[r²SCAN] amorphous InGaZnO4, Ga atom (bonded to 4 O; 3.70 Å from the defect) at interstitial H (charge -1; as H on metal; nearest metals Zn at 1.7 Å, Zn at 1.7 Å, Ga at 2.8 Å, Zn at 3.4 Å and Ga at 3.5 Å) (remark: not checked against measurements; a learned potential made the glass; usually not the lowest form at this charge; includes a lasting rearrangement of the glass; without the cell's charged background, about 0.2 eV higher per unit of positive charge; with the core hole its sign may differ): Ga 1s BE shift (initial state only) vs. mean Ga BE of the defect-free film = -0.45 eV, initial-state chemical shift of the Ga 1s XPS binding energy from the same atom's defect-free value = 0.11 eV